The etch step (*O)SiF3 + Cl2(g) → *OCl + SiClF3(g) (Cl2 breaking the last Si-O back bond; once the site has reacted with 2 HF) on α-cristobalite SiO2(101) with 4.9 NH2 per nm² (1.63 nm² cell) was studied in rev-vdW-DF2//r²SCAN+rVV10 (remark: not checked against measurements; the surface is metastable, as it has a lower form), where its pre-reaction adsorption energy (negative = favorable) equals -0.56 eV, its reaction energy ΔE_r (free reactants → free products) equals 1.43 eV, its energy of the adsorbed products relative to the separated reactants equals 1.16 eV and its energy required to desorb the volatile reaction product equals 0.27 eV.
Within HSE06-D3(BJ)//r²SCAN+rVV10, the etch step (*Ge)(*GeF)2GeF + NH3(g) → (*Ge)(*GeF)2Ge(NH2) + HF(g) (NH3 replacing F) on Ge(110) terminated with one F per outermost Ge atom (1.36 nm² cell) (remark: not checked against measurements) is found to have a pre-reaction adsorption energy, negative for a bound state of -0.90 eV, a reaction energy ΔE = E(separated products) − E(separated reactants) of 0.05 eV, a reaction energy from the separated reactants to the separated products, at the best site found of -0.03 eV, a reaction energy before product desorption, relative to the separated reactants of -0.29 eV and an energy of the desorbed gaseous product relative to its adsorbed state of 0.33 eV.